Computed values

## In₂ScCu₃O₆ (C2/m)
PBEsol results
electron band mass: 0.63 m_0

## GaNiPdTi(110) (F4̄3m), slab thickness = 6.4 Å
PBEsol results
work function: 4.3 eV

## Sn₂Cu₂AgNi₃ (P4̄m2), Au substitutional on Ag (Au_Ag), 1-in-4 replacement
r²SCAN results
cell length a: 3.920 angstrom
lattice parameter c: 7.273 angstrom
mean dopant-site bond length (CN = 12): 2.765 angstrom
per-atom volume change ΔV/V0: 0.073 %

## In₆Co₄Ca(001) (I4̄2m), slab thickness = 4.8 Å
HSE06 results
theoretical energy band gap: 0.0 eV

## Nb2FeGa3 (P63/mmc), (10-10) surface, 13.1 Å film
SOGGA results
work function: 4.0 eV

## ordered Ge₀.₇₅Si₀.₂₅C (P6̄m2), neutral Si vacancy (V_Si), supercell size: 32 atoms
LDA results
total spin moment ms of the cell: 0.023 μ_B
highest spin moment of any atom: 0.002 μ_B

## ScInMnSe3 (Cmcm), (110) surface, 3.7 Å film
PBEsol results
remark: not the ground state
magnetic moment: 0.8 Bohr magnetons per atom

## Cs7Fe4F15 (P21/c), Al substituting for Fe (site 1 of 2), 1 in 8
PBE0 results
theoretical HOMO-LUMO gap: 1.249 eV
total spin moment ms of the cell: 27 μ_B
highest spin moment of any atom: 3.617 μ_B

## Ni₄Y₂GeAs₃ (P4̄m2)
LDA results
remark: doubtful: it includes the strain energy of another functional's geometry
formation enthalpy: -0.9 eV atom⁻¹

## Mg₂BaGe₂(100) (I4/mmm), slab thickness = 9.2 Å
rVV10 results
remark: doubtful
electronic DOS in a window of about ±0.2 eV centered on the Fermi energy: 0.326 states/eV per atom

## RuNiCo₆Rh₄ (P1̄)
PBEsol results
mass density: 10.81 g cm⁻³
average nearest-neighbor distance: 2.477 angstrom
cell length a: 4.437 angstrom
length of lattice vector b: 5.175 angstrom
lattice parameter c: 6.722 angstrom
mean bond length at the Ni site for 12-fold coordination: 2.595 angstrom

## Gd₂Te₃ (Pnma)
TASK results
magnetic moment: 2.8 Bohr magnetons per atom

## Co₆Sc₂B (Fm3̄m), neutral B vacancy (V_B), 36-atom host supercell, chemical potentials taken from the elemental phases
BEEF-vdW results
remark: doubtful: it includes the strain energy of another functional's geometry
defect formation energy: 1.2 eV

## FeRuSrO₆ (P312), Mn substitutional on Fe (Mn_Fe), 1-in-6 replacement
r²SCAN+rVV10 results
total spin moment ms of the cell: 35 μ_B
highest spin moment of any atom: 2.612 μ_B

## Al₃Cu₂Co₂ (I4mm), neutral Cu-on-Al antisite (Cu_Al) (next to 5 Al, 5 Co and 4 Cu), supercell size: 35 atoms
r²SCAN results
electronic DOS in a window of about ±0.4 eV centered on the Fermi energy: 0.531 states/eV per atom
spin polarization near EF: -19.34 %
total spin moment ms of the cell: 5.181 μ_B
highest spin moment of any atom: 1.015 μ_B

## In₂Ir₂Sr(100) (P4/nmm), slab thickness = 6.7 Å
PBEsol results
work function: 3.7 eV

## RbPdF6, (11-20) film, about 8 Å thick (on the ordered crystal's own axes)
HSE06 results
work function: 10.1 eV

## InAg₃P₂O₈ (C2/m)
MACE-MPA-0 (machine-learned potential) results
atomic volume: 13 Å³ per atom

## Co₈Ti (I4/mmm), neutral Co vacancy (V_Co) (next to 10 Co and 2 Ti), supercell size: 27 atoms
r²SCAN results
remark: doubtful
electronic DOS in a window of about ±0.4 eV centered on the Fermi energy: 0.729 states/eV per atom
spin polarization near EF: -62.97 %
total spin moment ms of the cell: 35.58 μ_B
highest spin moment of any atom: 1.831 μ_B

## Pd₃PtMg₂(010) (Cmmm), slab thickness = 12.1 Å
r²SCAN results
remark: doubtful
electronic DOS in a window of about ±0.2 eV centered on the Fermi energy: 0.504 states/eV per atom

## Cd₂Hg(001) (I4/mmm), slab thickness = 17.3 Å
LDA results
remark: doubtful
electronic DOS in a window of about ±0.2 eV centered on the Fermi energy: 0.458 states/eV per atom

## Al₅PdY (P4/mmm), Zn substitutional on Pd (Zn_Pd), 1-in-4 replacement
SG4 results
electronic DOS in a window of about ±0.4 eV centered on the Fermi energy: 0.331 states/eV per atom

## Na4C4PN3 (Fmm2)
PBEsol results
formation enthalpy: 0.1 eV atom⁻¹

## GaZn₂LaGe(010) (Imm2), slab thickness = 4.3 Å
HSE06 results
theoretical energy band gap: 0.0 eV